Calculated properties

At the PBEsol on r2SCAN geometries level, Pt on the Ir site in IrO2 [P42/mnm, tetragonal] (element-rich limits at μi = μi(pure element) or where a vacancy formation energy reaches zero, other compounds neglected) (remark: not checked against measurements) shows a solution energy (Ir-rich, Pt from bulk Pt) of 1.07 eV and a solution energy (O-rich, Pt from bulk Pt) of -1.59 eV.